DFT results

When the zinc-iron pair (Zn_Si–Fe_i) in Si (charge 0, spin 2, about Cs symmetry, nucleus: Si with 4 Si at 2.34 to 2.41 Å and 1 Fe at 2.48 Å, 2.48 Å from the atom with the most spin, mean of 2 alike) is calculated with HSE06 (remark: the isotropic part lacks core polarization), the smallest-magnitude principal value of the ²⁹Si hyperfine tensor is 1.59 MHz, the intermediate-magnitude principal value of the ²⁹Si hyperfine tensor is 3.01 MHz and the ²⁹Si HF tensor principal value Aii (largest in magnitude) is 5.16 MHz. We ran HSE06 on Cu on Si's site in Si2N2O (Cmc21) (charge 0, spin 3/2, about C1 symmetry, nucleus: Si with 1 O at 1.62 Å and 3 N at 1.71 to 1.73 Å, 3.16 Å from the atom with the most spin) (remark: the isotropic part lacks core polarization) and found that its smallest-magnitude principal value of the ²⁹Si hyperfine tensor is 6.23 MHz, its intermediate-magnitude principal value of the ²⁹Si hyperfine tensor is 7.13 MHz and its ²⁹Si HF tensor principal value Aii (largest in magnitude) is 7.40 MHz. When a vacancy on the silicon sublattice (V_Si) in zinc blende SiGe (an ordered alloy, charge -2, spin 1, about C3v symmetry, nucleus: Si with 4 Ge at 2.40 to 2.41 Å, 2.41 Å from the atom with the most spin, mean of 3 alike) is calculated with HSE06 (remark: the ground state is unsure; rough, as it's sensitive to the k-mesh; the isotropic part lacks core polarization), the smallest-magnitude principal value of the ²⁹Si hyperfine tensor is -1.39 MHz, the intermediate-magnitude principal value of the ²⁹Si hyperfine tensor is -2.24 MHz and the ²⁹Si HF tensor principal value Aii (largest in magnitude) is -5.06 MHz. We ran HSE06 on interstitial C next to interstitial C in 4H-SiC (P63mc) (4H polytype, charge +1, spin 1/2, about Cs symmetry, nucleus: Si with 4 C at 1.81 to 1.86 Å, 2.68 Å from the atom with the most spin) (remark: the isotropic part lacks core polarization) and found that its smallest-magnitude principal value of the ²⁹Si hyperfine tensor is -18.9 MHz, its intermediate-magnitude principal value of the ²⁹Si hyperfine tensor is -19.5 MHz and its ²⁹Si HF tensor principal value Aii (largest in magnitude) is -75.9 MHz. When the platinum interstitial (Pt_i) in β-Si3N4 (P6_3/m) (charge +1, spin 1/2, about Ci symmetry, nucleus: Si with 4 N at 1.73 to 1.78 Å, 3.45 Å from the atom with the most spin, mean of 4 alike) is calculated with HSE06 (remark: the isotropic part lacks core polarization), the smallest-magnitude principal value of the ²⁹Si hyperfine tensor is 1.97 MHz, the intermediate-magnitude principal value of the ²⁹Si hyperfine tensor is 2.42 MHz and the ²⁹Si HF tensor principal value Aii (largest in magnitude) is 3.10 MHz. When a phosphorus substitutional on oxygen (P_O) in α-quartz SiO2 (charge +1, spin 1, about C1 symmetry, nucleus: Si with 3 O at 1.59 Å and 1 P at 2.23 Å, 2.23 Å from the atom with the most spin) is calculated with HSE06 (remark: the ground state is unsure; the isotropic part lacks core polarization), the smallest-magnitude principal value of the ²⁹Si hyperfine tensor is -8.71 MHz, the intermediate-magnitude principal value of the ²⁹Si hyperfine tensor is -9.31 MHz and the ²⁹Si HF tensor principal value Aii (largest in magnitude) is -15.7 MHz.